GaHfZn2 in P4/mmm; DFT-PBEsol; Debye temperature derived from elastic moduli: 360.2 K
InN3ScY in P3m1; DFT-PBEsol; Debye temperature derived from elastic moduli: 579.1 K
PtSiV in F-43m; DFT-PBEsol; Debye temperature derived from elastic moduli: 288.8 K
Al2CoCu in P4/mmm; DFT-PBEsol; Debye temperature derived from elastic moduli: 519.7 K
Al2As3Ga2Sb in Cm; GFN1-xTB (tight binding); Debye temperature derived from elastic moduli: 263.2 K
AsIn3Sb2 in Imm2; revPBE; Debye temperature derived from elastic moduli: 201.5 K
Ga5In3N8 in Pm; MACE-MPA-0 (machine-learned potential); Debye temperature derived from elastic moduli: 471.1 K
Sc2CN in R-3m; DFT-PBE; Debye temperature derived from elastic moduli: 697.6 K
wurtzite GaN in P6_3mc; DFT (LDA); Debye temperature derived from elastic moduli: 627.1 K; vs observed: Debye temperature = 600 K (wurtzite)
Al8As5P3 in P2; MACE-MPA-0+D3(BJ) (machine-learned potential); Debye temperature derived from elastic moduli: 407.6 K
AsIn3P2 in I-4m2; DFT-PBEsol; Debye temperature derived from elastic moduli: 273.5 K
Ga5P4As in I-4; DFT-r2SCAN; Debye temperature derived from elastic moduli: 428.2 K
AlGa6N7 in C2/m; DFT-PBE; Debye temperature derived from elastic moduli: 723.6 K
MoN2Zr in P4/mmm, at the lattice parameters of ZrHfN2; DFT-PBEsol; Debye temperature derived from elastic moduli: 536.7 K
AlInN2 in P3m1; DFT-PBE; Debye temperature derived from elastic moduli: 516.5 K
GeHfO4 in P-42_1m; DFT-r2SCAN; Debye temperature derived from elastic moduli: 585.9 K